First-principles data

Q: What does PET-OMAD-S (machine-learned potential) give for As at the S position (AsS) (site 3 of 6) in trigonal SnW$_{2}$S$_{6}$ [P3m1, no. 156] (1 in every 24 substituted) (remark: doubtful: it includes the strain energy of another functional's geometry)?
A: The substitution energy E$_{sub}$ is 1.55 eV.

Q: What does DFT (PBEsol) give for a (110) slab of β-Co (4.9 Å slab)?
A: The surface energy per unit area is 2.87 J m-2.
Measurements on Co (Fm-3m) find a mean surface energy of 2.282 J/m² (high temperature, near melting point).